DFT results

When a neutral Al atom on Si's site in clean arsenic-terminated silicon (001) surface, 2×1 (2.36 nm² cell) is calculated with HSE06-D3(BJ)//r²SCAN+rVV10 (remark: r2SCAN+rVV10 missed its lab check; includes a rearrangement of the surface; its electronic state is in doubt), the segregation energy from layer 9 to layer 3 (beneath a dimer row), negative if favorable is 0.10 eV.